Calculated properties

We ran r2SCAN meta-GGA on an O atom (neighbours Ga at 1.89 Å (which has 4 O), Ga at 1.93 Å (5 O), Zn at 2.15 Å (4 O), Zn at 2.22 Å (4 O); 2.39 Å from the defect) at interstitial H (charge -1; as H on metal; nearest metals Ga at 1.6 Å, Zn at 2.1 Å, Ga at 2.7 Å, Ga at 3.1 Å and Ga at 3.2 Å) in a-In–Ga–Zn–O with cation ratio In:Ga:Zn = 1:2:1 (remark: not checked against measurements; a learned potential made the glass; usually not the lowest form at this charge; includes a lasting rearrangement of the glass; without the cell's charged background, about 0.2 eV higher per unit of positive charge; with the core hole its sign may differ) and found that its initial-state ΔBE(O 1s) vs. the O mean in the defect-free film is 0.50 eV and its O 1s binding energy shift in the initial-state approximation, relative to the same atom without the defect is 0.43 eV. We ran r2SCAN on PBEsol geometries on randomly placed Cl atoms on Rh sites in RhAl in Pm-3m (defect-to-lattice-site ratio 6.1:100, corresponding to 12% of the rhodium positions) (remark: many defects may have changed form on relaxing) and found that its approximate relative contribution of rhodium to the PDOS at EF is 90 %, its approximate relative contribution of aluminum to the PDOS at EF is 7 % and its approximate relative contribution of chlorine to the PDOS at EF is 3 %. We ran r2SCAN meta-GGA on Hf on Re's site at the I2 stacking fault on (0001) in Re in P63/mmc (remark: this method missed its lab check) and found that its Δγ per 1% of sites (dilute random solution estimate) is -51.0 mJ/m². When Ti(N(CH3)2)Cp adsorbed on Al-terminated γ-TiAl(110) is calculated with RPBE//rev-vdW-DF2 (remark: the same calculation in rev-vdW-DF2 missed its lab check; may include the slab's own magnetism), the formation energy referenced to solid Ti and gas-phase CH4, NH3 and H2 is 6.85 eV. We ran r2SCAN meta-GGA on Te on O's site in alpha-quartz SiO2 in P3221 (net spin 1 μB at charge +1 and 0 μB at charge 0) (remark: such barriers missed their lab check, and real ones can be far lower) and found that its classical thermal barrier for hole capture from the 1D configuration-coordinate model, starting charge state 0 is 0.42 eV and its nonradiative hole capture barrier in the Marcus approximation, charge state 0 before capture is 0.37 eV. We ran r2SCAN-D4//ωB97X-D3(BJ) on the gas-phase dissociative electron attachment e⁻ + Ti(OtBu)3 → Ti(OtBu)2 + OtBu⁻ (remark: not checked against measurements) and found that its minimum energy thermochemically required for the reaction at 0 K is 3.01 eV. When polar orthorhombic (space group No. 29) Hf0.5Zr0.5O2 with Si on 6.25% of cation sites and uncompensated V_O on 3.12% of the O sublattice (cell and ions relaxed to zero stress, single Hf15Zr15Si2O62 SQS cell, single-domain state, 1 along the long axis, 3 along P measured from the fluorite phase) is calculated with r2SCAN meta-GGA (remark: not checked against measurements; the polar phase is strongly distorted; uncertain, as one strain is very soft; functionals disagree widely), the d33 is -5.9 pm/V. We ran r2SCAN+rVV10 on coherently strained Al on Mo(110) (remark: this method missed its lab check on wetting) and found that its energy cost per film atom of growing monolayer 1 from strain-free bulk metal (negative when wetting is favoured) is -0.87 eV, its ΔEf (ML 2) per atom vs. unstrained bulk metal is -0.17 eV, its ΔEf (ML 3) per atom vs. unstrained bulk metal is 0.06 eV, its Δγ for the first monolayer, bulk-metal reference is -1.99 J/m², its binding energy per atom of the first monolayer relative to free atoms (positive = bound) is 4.61 eV and its energy cost per atom of placing the first monolayer in the second layer, with the substrate's top layer above it is 0.82 eV. We ran HSE06 ΔSCF on r2SCAN geometries on a metal with a share of the trapped electrons at interstitial H (charge -1; with two electrons trapped on metals) in a-In–Ga–Zn–O with cation ratio In:Ga:Zn = 2:1:2 (remark: not checked against measurements; a learned potential made the glass; some sites may ionize in a larger cell; most sites include a lasting rearrangement of the glass; most sites are probably less stable than at charge +1) and found that its 1-standard-deviation spread of the Zn 2p XPS chemical shift over the 9 sites at which that atom is zinc is 0.44 eV. We ran rev-vdW-DF2 on diffusion of the Co self-interstitial along the coincidence interface of Si-terminated CoSi2(111) with two sheets of graphene (surface cell ratio 3:7, relative rotation 10.9°, residual graphene strain 0.1% / 0.1%) (remark: the same calculation in r2SCAN missed its lab check; an idealized interface; not relaxed in its magnetic state) and found that its ΔE_seg (reference: same defect in bulk CoSi2, negative = segregation favored) is -0.27 eV. We ran rev-vdW-DF2 on Ta(NH3)F adsorbed on the N-terminated (10-11) surface of ε-TaN and found that its shortest adsorbate-to-substrate Ta–N bond distance is 2.01 Å, its nearest-neighbour distance from adsorbate Ta to surface Ta is 2.88 Å, its intra-adsorbate Ta–F bond length is 1.91 Å, its intra-adsorbate Ta–N bond length is 2.32 Å and its intra-adsorbate N–H bond length is 1.03 Å. When perovskite SrTiO3 with 1 Zn and 2 Ta both substituting for Ti per 8 formula units (zero-stress geometry in P1, lowest-energy atomic arrangement found, axes chosen so that apc ≤ bpc ≤ cpc) is calculated with PBEsol on r2SCAN+rVV10 geometries (remark: this method missed its lab check; its symmetry isn't settled), the electronic dielectric constant along a is 5.60, the high-frequency dielectric constant along b is 5.60 and the high-frequency relative permittivity parallel to the c axis is 5.49. We ran ωB97M-V without VV10//ωB97X-D3(BJ) on gaseous GaClBr2 (name: dibromochlorogallium) and found that its μ is 0.36 D. When the gas-phase ion-pair dissociation e⁻ + SiF4(NH3) → SiF3(NH3)⁺ + F⁻ + e⁻ is calculated with B2GP-PLYP-D3(BJ)//ωB97X-D3(BJ) (remark: not checked against measurements), the minimum energy thermochemically required for the reaction at 0 K is 8.90 eV. We ran DFT (PBEsol) on Heusler MgNi2Sn and found that its lattice constant a is 6.092 Å. As measured, MgNi2Sn (Fm-3m) has a = 6.1 Å (L2_1). When HF2⁻ attack on a SiF3-OSi(OH)3 cluster representing SiO2 with Si–O bond rupture in aqueous medium (3 additional explicit water molecules, 1 M etchant, associative mechanism) is calculated with PBE0-D3(BJ)/SMD//B3LYP-D4 (remark: this method missed its lab check), the ΔG of the reactant complex vs. separated reactants (25 °C) is 0.2 kJ mol⁻¹, the first transition-state free energy with respect to infinitely separated reactants (silicon–fluorine bond formation and hydrogen transfer, 25 °C) is 10.6 kJ mol⁻¹, the Gibbs energy change from the separated reactants to the first intermediate (adduct) at 25 °C is -32.8 kJ mol⁻¹, the ΔG(TS2, Si–F formation + H transfer) vs. separated reactants at 25 °C is 0.7 kJ mol⁻¹, the free energy of intermediate 2 (an adduct) with respect to the isolated reactants at 25 °C is -19.2 kJ mol⁻¹ and the G(INT3, adduct) − G(separated reactants) at 25 °C is -33.6 kJ mol⁻¹.